Computed values

With RPBE, we obtain for a single Ru adatom at a B step (with a triangular microfacet) of fcc Co(111) a nearest-neighbour distance to Co at the foot of the step of 2.45 angstrom, an AIM atomic charge at the step's foot of -0.19 e and a magnitude of the Hirshfeld spin moment at the step's foot of 1.89 μB.